We ran r2SCAN+rVV10 on HfCl4 adsorbed on a full inhibitor layer of benzoic acid (bound by PhCOOH → C7H5O2* + ½ H2; 2.0 per nm²), less one molecule per cell, on clean (110) facet of W (1.48 nm² cell) and found that its shortest distance from the molecule's Cl to the surface's W is 2.56 angstrom, its shortest distance from the molecule's Hf to the surface's W is 2.54 angstrom, its elevation of the precursor's Hf above the highest non-hydrogen atom of the undisturbed layer is 0.1 angstrom and its total Bader charge of the adsorbed molecule is -0.84 e.
When the reaction Ru(EtCp)2 → C14H17Ru* + H* (by C-H scission; Ru(EtCp)2 = bis(ethylcyclopentadienyl)ruthenium) at a full inhibitor layer of imidazole (bound by imidazole → C3H3N2* + ½ H2; 4.4 per nm²) on clean (0001) facet of Ru (1.57 nm² cell, gas at 10 Pa) is calculated with transition-state theory on optB88-vdW//r2SCAN+rVV10 (remark: not checked against measurements; assumes that the H is carried off; the inhibitors move aside, over an unknown barrier; the top may be a constrained point on the way into the layer; with estimated vibrations), the log10 of the net rate per site in s⁻¹ at 150 °C, ignoring competing reactions is -11.4, the log10 of the net rate per site in s⁻¹ at 250 °C, ignoring competing reactions is -9.6 and the log10 of the net rate per site in s⁻¹ at 350 °C, ignoring competing reactions is -8.3.
We ran transition-state theory on optB88-vdW//r2SCAN+rVV10 on the reaction O-H* + MoO2Cl2 → O-MoO2Cl* + HCl at a full inhibitor layer of bis(dimethylamino)dimethylsilane (bound by SiMe2(NMe2)2 + H* → SiC4H12N* + C2H7N; 1.7 per nm²), less one molecule per cell, on amorphous HfO2 with 6.7×10¹⁴ OH/cm² (1.19 nm² cell, gas at 10 Pa) (remark: not checked against measurements; a lower path may exist; from a constrained structure, not a true saddle; includes a rearrangement of the surface; one patch of a glass that a learned potential made; the top may be a constrained point on the way into the layer; with estimated vibrations) and found that its Arrhenius activation energy E_a with the adsorbed state as initial state, T = 400 °C is 0.83 eV, its base-10 logarithm of the unimolecular rate constant from the adsorbed state in s⁻¹ at 400 °C is 7.0, its base-10 logarithm of the reverse rate coefficient in s⁻¹ at 400 °C is 9.4 and its log10 of the fraction of impinging molecules that react at 400 °C is -0.3.
We ran transition-state theory on r2SCAN+rVV10 on the reaction [C6H6N]* + Ru(EtCp)(NC4H4) → EtCp* + [C6H6N]Ru(NC4H4) (Ru(EtCp)(NC4H4) = (ethylcyclopentadienyl)(pyrrolyl)ruthenium) at a full inhibitor layer of aniline (bound by aniline → C6H6N* + ½ H2; 4.5 per nm²) on bare TiN(100) (1.78 nm² cell, gas at 10 Pa) (remark: not checked against measurements; from a constrained structure, not a true saddle; its electronic state is in doubt; the final products' energy is unknown; with estimated vibrations) and found that its log10 of the net rate per site in s⁻¹ at 150 °C, ignoring competing reactions is -70.9, its log10 of the net rate per site in s⁻¹ at 250 °C, ignoring competing reactions is -57.5 and its log10 of the net rate per site in s⁻¹ at 350 °C, ignoring competing reactions is -48.4.
When the reaction Ru(tmm)(CO)3 → Ru(tmm)(CO)2* + CO (Ru(tmm)(CO)3 = tricarbonyl(trimethylenemethane)ruthenium) at a full inhibitor layer of (dimethylamino)trimethylsilane (bound by SiMe3(NMe2) → SiC3H9* + C2H6N*; 0.7 per nm²) on dehydrated a-SiO2 (1.4 free OH nm⁻², strained and exposed Si) (1.45 nm² cell, gas at 10 Pa) is calculated with transition-state theory on HSE06-D3(BJ)//r2SCAN+rVV10 (remark: not checked against measurements; one patch of a glass that a learned potential made; the slab has a lower form; with estimated vibrations), the base-10 logarithm of the unimolecular rate constant from the adsorbed state in s⁻¹ at 250 °C is -2.8.
When bis(cyclopentadienyl)dimethylhafnium adsorbed on a full inhibitor layer of acetylacetone (enol) (bound by Hacac → C5H7O2* + ½ H2; 2.7 per nm²) on clean (111) facet of Cu (1.48 nm² cell) is calculated with r2SCAN+rVV10 (remark: not checked against measurements), the ΔE_ads for the molecularly adsorbed state (negative = stable) is -0.64 eV.
When the reaction Ru(cymene)(chd·H)* + H2 → RuH(cymene)* + chd·H2 on amorphous Si3N4 with 4.3 NH2 and 4.3 NH per nm², carrying the product of N-H* + Ru(cymene)(chd) → N-Ru(cymene)(chd·H)* (1.16 nm² cell) is calculated with rev-vdW-DF2//r2SCAN+rVV10 (remark: not checked against measurements; its edge-sharing tetrahedra may be unusually reactive; one patch of a glass that a learned potential made; the reference surface relaxed to a lower form; the slab has a lower form; the surface rearranged as it relaxed), the E(separated products) − E(separated reactants) is 1.13 eV.